DFT results

Crystal; Symmetry; System; Theory; Remark; Result
Ta; #229; relaxed [100] tensile loading at a fixed hydrostatic pressure of 8 GPa, with the pressurized crystal as the stress and strain reference; PBEsol; not checked against measurements; "ideal tensile strength (first peak of the true stress) 17.2 GPa; engineering tensile strain at the peak stress 16.7 %"
Al₃CaPd₂; #191; relaxed using the r2SCAN functional; r²SCAN + SOC + Boltzmann transport with a constant mean free path; "the same calculation in r2SCAN missed its lab check; a component's sign depends on the scattering that is assumed"; "ordinary weak-field Hall coefficient at 295 K (negative if electron-like) (field along a) 2.30 ×10⁻¹⁰ m³/C; ordinary weak-field Hall coefficient at 295 K (negative if electron-like) (field along c) -7.90 ×10⁻¹⁰ m³/C; ordinary weak-field Hall coefficient at 295 K (negative if electron-like) (averaged over directions) -1.10 ×10⁻¹⁰ m³/C"
aqueous cleavage of the Si-O bond of Si(CH2Cl)(OH)2-OSiH3 (a cluster model of a low-k film or a silane's monolayer) by HF with H3O⁺; -; 1 M pre-complexed etchant, +3 explicit H2O, associative route; PBE0-D3(BJ)/SMD//B3LYP-D4; "this method missed its lab check; the change with temperature is unreliable"; log10 of the Eyring rate per bond in s⁻¹ (80 °C, 1 mol/L of preassociated etchant) 0.5
diffusion of F along the fcc Al Σ5 (210)[001] symmetric tilt GB; -; -; RPBE; the same calculation in r2SCAN missed its lab check; "energy of the substitutional F above the most stable state of F there 0.00 eV; energy of the pair of substitutional F and a vacancy on Al sites above the most stable state of F there 0.14 eV; energy of the interstitial F above the most stable state of F there 0.16 eV"
NO adsorbed on Si0.5Ge0.5(100)-(2×1), with one H on each dimer atom; -; coverage 0.82 per nm², intact; rev-vdW-DF2//r²SCAN+rVV10; "not checked against measurements; one random arrangement of the alloy; at best metastable, as a reacted form is lower in r2SCAN+rVV10"; adsorption energy (negative if bound) -0.24 eV
CH₂N(a) → HCN(a) + H(a) on the Si-terminated (111) face of TiSi₂, Strukturbericht C54; -; -; rev-vdW-DF2; -; "C-H distance in the transition state (breaking bond) 1.68 Å; magnitude of the transition state's imaginary frequency (rigid slab) 892 cm-1; net Bader charge on the adsorbate in the transition state -2.15 e; zero-point correction to the forward barrier -0.15 eV"
single oxygen vacancy near the interface between (100)-oriented orthorhombic Hf₀.₅Zr₀.₅O₂ and the amorphous SiO₂ beneath it; -; 4.6 Å into the amorphous SiO2 from interface 2, at a site bonded to 2 Si, Fermi level at the VBM of orthorhombic Hf0.5Zr0.5O2, against O2 molecules; HSE06; "one site in one model; not converged with the cell's size; not checked against measurements"; formation energy (charge +2) 0.95 eV
Mn at the Σ19 symmetric tilt grain boundary of bcc Mo with boundary plane (116) and tilt axis [11̄0]; -; solute on the most highly compressed Mo site, 0.61 nm² of boundary per solute atom; r2SCAN; this method missed its lab check; segregation energy from a substitutional site in bulk Mo (negative if bound) -0.77 eV
gaseous GaMe2Ph; -; -; PBE0-D3(BJ); -; "shortest Ga-C distance (centre to ligand) 1.955 Å; longest Ga-C distance (centre to ligand) 1.960 Å; intrinsic atomic orbital charge on the central Ga 0.90 e; Bader charge on the central Ga 1.32 e"
clean W(110) surface; -; "reaction Mo(cht)(CO)3 → C10H7MoO3* + H* (by C-H scission; Mo(cht)(CO)3 = tricarbonyl(cycloheptatriene)molybdenum) at a full inhibitor layer of (dimethylamino)trimethylsilane (bound by SiMe3(NMe2) → SiC5H14N* + ½ H2; 2.0 per nm²), at a gas pressure of 10 Pa, in a 1.48 nm² simulation cell"; transition-state theory on r²SCAN+rVV10; "not checked against measurements; assumes that the H is carried off; the inhibitors move aside, over an unknown barrier; with estimated vibrations"; "log10 of the net rate per site in s⁻¹, ignoring competing reactions (150 °C) -10.7; log10 of the net rate per site in s⁻¹, ignoring competing reactions (250 °C) -9.6; log10 of the net rate per site in s⁻¹, ignoring competing reactions (350 °C) -8.7"
gas-phase oxidative-addition TS for RuCl₄ + H₂ → RuH₂Cl₄; -; singlet PES; ωB97X-D3(BJ); spin-contaminated; "magnitude of the imaginary frequency 117 cm-1; total Hirshfeld charge on the first reactant's atoms -0.15 e; magnitude of the net spin population on the first reactant's atoms 0.00"
bixbyite In2O3; Ia-3; C on O's site, charge +4, C relaxed off the site, like an interstitial beside a vacancy, no free-carrier scattering, 1e20 defects/cm³; r²SCAN + T-matrix and Boltzmann transport; "this method missed its lab check on dopants that give free carriers; the defect's scattering is probably a little low; the change in the bonds probably reaches beyond the atoms calculated; rough, as an atom is too loosely held to be harmonic"; lattice thermal conductivity at 300 K (with only the defect's force-constant change) 8.55 W/(m K)
amorphous TiO2 with 4.1 OH per nm²; -; tricarbonyl(cycloheptatriene)molybdenum adsorbed, 1.46 nm² cell; transition-state theory on optB88-vdW//r²SCAN+rVV10; "not checked against measurements; one patch of a glass that a learned potential made"; "Arrhenius activation energy of molecular desorption (250 °C) 1.08 eV; log10 of the rate constant of molecular desorption in s⁻¹ (150 °C) 5.5; log10 of the rate constant of molecular desorption in s⁻¹ (250 °C) 8.0; log10 of the rate constant of molecular desorption in s⁻¹ (350 °C) 9.6; log10 of the rate constant of molecular desorption in s⁻¹ (450 °C) 10.8"
low-density amorphous InGaZnO₄ (4.75 g/cm³); -; "O atom (bonded to 4 Zn; 3.82 Å from the defect) at interstitial H (charge -1; as a hydroxyl; nearest metals Zn at 2.4 Å, In at 2.5 Å, Zn at 2.5 Å, Zn at 2.9 Å and Ga at 3.1 Å)"; r2SCAN; "not checked against measurements; a learned potential made the glass; metals trap two of the electrons, and in HSE06 such forms are almost never as stable as charge +1; without the cell's charged background, about 0.2 eV higher per unit of positive charge; with the core hole its sign may differ"; "initial-state O 1s binding-energy shift (relative to its element's mean in the defect-free film) -0.23 eV; initial-state O 1s binding-energy shift (relative to the same atom without the defect) 0.16 eV"
polar Pca2₁ HfO₂ containing Fe on 18.8% of cation sites together with compensating O-site vacancies on 4.69% of O sites; -; zero stress, one Hf₂₆Fe₆O₆₁ special quasirandom structure (SQS); r²SCAN+rVV10; not checked against measurements; "lattice constant a 5.183 Å; lattice constant b 5.000 Å; lattice constant c 5.029 Å"
clean Ru(0001) surface; -; "O atom (in C4O4W; bonded to C, and to Ru of the surface; one of 2 alike) of the adsorbed product of the step W(CO)5* → W(CO)4* + CO* (earlier: W(CO)6 dissociates at its bond to CO), surface coverage 0.99 nm⁻²"; RPBE ΔSCF on r²SCAN+rVV10 geometries; "its lab check passed, but had no case like this; the product may have lower forms"; core-level O 1s binding energy (from the Fermi level, calibrated to one measured line) 531.00 eV
bare GaAs(110); -; C atom (bonded to 3 H and C) of intact adsorbed EtSH, coverage 0.74 per nm²; HSE06 ΔSCF on r²SCAN+rVV10 geometries; not checked against measurements; core-level C 1s binding-energy shift (relative to C bonded to 3 H and C in gaseous EtSH) -0.55 eV
NH(a) → H(a) + N(a) dissociation step on the Si-terminated Mo₃Si(110) facet; -; -; rev-vdW-DF2; -; "N-H distance in the transition state (breaking bond) 1.46 Å; magnitude of the transition state's imaginary frequency (rigid slab) 1317 cm-1; net Bader charge on the adsorbate in the transition state -1.52 e; zero-point correction to the forward barrier -0.18 eV"
TiN(111) with θ(O) = 1 at the next N sites and θ(H) = 1/3 on top of the O; -; 3-hexyne adsorbed, in-plane cell area 0.93 nm²; RPBE//r²SCAN+rVV10; not checked against measurements; molecular adsorption energy (negative if bound) 0.09 eV
oxygen vacancy (V_O) close to the interface between amorphous Al₂O₃ and amorphous InGaZn₄O₇; -; 0.7 Å deep in a-Al₂O₃ from interface 1, bonded to 2 Al and 1 Zn, for E_F at the valence band edge of a-InGaZn₄O₇ and O₂ molecules as the reservoir; r2SCAN; "one site in one model; includes a wider rearrangement of the stack; not converged with the cell's size; a lower structure may be missing; not checked against measurements"; formation energy (charge +2) 1.23 eV
amorphous multicomponent oxide with In, Ga and Zn cations in a mole ratio of 2:2:1; -; "O atom (of a hydroxyl; neighbours Ga at 1.82 Å (which has 4 O), In at 2.13 Å (6 O); H at 1.010 Å; 1.01 Å from the defect) at interstitial H (charge +1; as a hydroxyl; nearest metals Ga at 2.3 Å, Ga at 2.3 Å, Zn at 2.4 Å, Zn at 2.5 Å and In at 2.6 Å)"; HSE06 on r²SCAN geometries; "such values missed their lab check; a learned potential made the glass; includes a lasting rearrangement of the glass"; "quadrupole coupling C_Q of ¹⁷O 5.36 MHz; field-gradient asymmetry η 0.38"
gaseous ZrMe2; -; name: dimethylzirconium; ωB97M-V//ωB97X-D3(BJ); "the singlet is spin-contaminated, so the true gap may differ much; a ground state's spin is unsure"; electronic energy of the singlet relative to the triplet -0.01 eV
the gas-phase reaction Al(EtCp)Cl2 → AlCl2 + EtCp; -; -; CCSD(T)//PBE0-D3(BJ); not checked against measurements; reaction enthalpy at 298 K 334.0 kJ/mol
single Ru adatom on Si(111), with one CH3 on each top Si atom; -; unreacted adsorbed state; rev-vdW-DF2; "the same calculation in r2SCAN+rVV10 missed its lab check; may include a change of the surface itself; an atom lies within the surface"; binding energy against the free atom (positive if bound) 5.13 eV